DFT results

We ran r2SCAN ΔSCF on a Ga atom (neighbours O at 1.84, 1.85, 1.90, 1.94 and 2.03 Å; nearest metal Zn at 2.98 Å; 2.53 Å from the defect) at interstitial H (charge +1; as a hydroxyl; nearest metals Zn at 2.4 Å, Ga at 2.5 Å, Ga at 2.5 Å, In at 2.7 Å and In at 2.8 Å) in amorphous In-Ga-Zn oxide (In:Ga:Zn = 1:4:1) (remark: not checked against measurements; a learned potential made the glass; without the cell's charged background, about 0.2 eV higher per unit of positive charge) and found that its Ga 2p XPS binding energy shift vs. the mean over Ga atoms in the defect-free film is -0.27 eV.